Computed values

hydroxyl-terminated monoclinic HfO2 (-111) (terminal OH: 2.3 nm⁻², bridging OH: 2.3 nm⁻², H2O: 2.3 nm⁻²), surface Hf atom (bonded to 6 O, and to C of the adsorbate; 2.0 Å below the adsorbate-free surface's top heavy atom) beside intact adsorbed hexafluoroacetylacetone (enol), 0.76 nm⁻² coverage | r²SCAN ΔSCF on r²SCAN+rVV10 geometries (remark: its lab check passed, but had no case like this; its calibration, in a metal, may not carry over; at best metastable, as a reacted form is lower; a bond of the surface opens; less sure for a transition metal in a compound) | Hf 4f7/2 core-level binding energy (CLBE, from the surface's pre-adsorption vacuum level, aligned to one measured peak): 20.95 eV
bare β-Si3N4(0001), Hf atom (in C11H22HfN3; bonded to 3 N and 5 C, and to N of the surface) of reacted HfCp(NMe2)3 (split into C11H22HfN3 (on N and Si) and H (on N)), coverage 0.67 per nm² | HSE06 ΔSCF on r²SCAN+rVV10 geometries (remark: its lab check passed, but had no case like this; the surface is metastable, as it has a lower form; its calibration, in a metal, may not carry over; other products may be lower; less sure for a transition metal in a compound) | Hf 4f7/2 core-level binding energy (CLBE, from the surface's pre-adsorption vacuum level, aligned to one measured peak): 22.09 eV
clean (0001) surface of ruthenium, Hf atom (bonded to 4 N, and to 2 Ru of the surface) of intact adsorbed Hf(NEt2)4, 0.63 nm⁻² coverage | PBEsol ΔSCF on r²SCAN+rVV10 geometries (remark: its lab check passed, but had no case like this; its calibration, in a metal, may not carry over; less sure for a transition metal in a compound) | Hf 4f7/2 binding energy (referenced to the Fermi level, calibrated to one measured line): 15.04 eV
clean (111) surface of iridium, Hf atom (bonded to 3 N and C, and to 2 Ir of the surface) of intact adsorbed HfCp(NMe2)3, 0.98 nm⁻² coverage | r²SCAN ΔSCF on r²SCAN+rVV10 geometries (remark: its lab check passed, but had no case like this; partly dissociated, with a bond stretched by over 18%; its calibration, in a metal, may not carry over; less sure for a transition metal in a compound) | Hf 4f7/2 binding energy (referenced to the Fermi level, calibrated to one measured line): 15.18 eV
bare (111) surface of cubic bixbyite In2O3, Hf atom (bonded to 3 N and 5 C, and to O of the surface) of intact adsorbed HfCp(NMe2)3, 0.56 nm⁻² coverage | r²SCAN ΔSCF on r²SCAN+rVV10 geometries (remark: its lab check passed, but had no case like this; its calibration, in a metal, may not carry over; at best metastable, as a reacted form is lower; less sure for a transition metal in a compound) | Hf 4f7/2 core-level binding energy (CLBE, from the surface's pre-adsorption vacuum level, aligned to one measured peak): 21.55 eV
clean (110) surface of tungsten, Hf atom (bonded to 4 N) of intact adsorbed Hf(NEtMe)4, 0.67 nm⁻² coverage | r²SCAN ΔSCF on r²SCAN+rVV10 geometries (remark: its lab check passed, but had no case like this; its calibration, in a metal, may not carry over; less sure for a transition metal in a compound) | Hf 4f7/2 binding energy (referenced to the Fermi level, calibrated to one measured line): 15.17 eV
a-Si2N2O carrying 1.7 NH2, 3.4 OH and 3.4 NH groups per square nanometre, Hf atom (bonded to 4 N, and to O of the surface) of intact adsorbed Hf(NMe2)4, 0.85 nm⁻² coverage | r²SCAN ΔSCF on r²SCAN+rVV10 geometries (remark: its lab check passed, but had no case like this; one small patch, and a learned potential made the glass; the surface is metastable, as it has a lower form; its calibration, in a metal, may not carry over; less sure for a transition metal in a compound) | Hf 4f7/2 core-level binding energy (CLBE, from the surface's pre-adsorption vacuum level, aligned to one measured peak): 20.27 eV
hydroxylated (0001)-oriented α-Al2O3 slab with 5.1 singly coordinated and 5.1 bridging OH groups per nm², Hf atom (in C9H24HfN3; bonded to 3 N, and to O of the surface) of the adsorbed product of the step O-H* + Hf(NEtMe)4 → O-Hf(NEtMe)3* + HNEtMe, 0.73 nm⁻² coverage | PBEsol ΔSCF on r²SCAN+rVV10 geometries (remark: its lab check passed, but had no case like this; its calibration, in a metal, may not carry over; the product may have lower forms; less sure for a transition metal in a compound) | Hf 4f7/2 core-level binding energy (CLBE, from the surface's pre-adsorption vacuum level, aligned to one measured peak): 19.60 eV
GaN(10-10) with one OH on each surface Ga atom and one H on each surface N atom, Hf atom (in C8H25HfN4; bonded to 4 N, and to 2 O of the surface) of reacted Hf(NMe2)4 (split into C6H18HfN3 (on O) and C2H7N (with H from the slab, with no bond to the surface)), 1.01 nm⁻² coverage | PBEsol ΔSCF on r²SCAN+rVV10 geometries (remark: its lab check passed, but had no case like this; its calibration, in a metal, may not carry over; other products may be lower; less sure for a transition metal in a compound) | Hf 4f7/2 core-level binding energy (CLBE, from the surface's pre-adsorption vacuum level, aligned to one measured peak): 19.39 eV